[r2SCAN] LaInBi2(11-2) (P21/m, #11): electron work function = 3.91 eV
[r2SCAN] RhGa5(001) (I4/mcm, #140): electron work function = 4.29 eV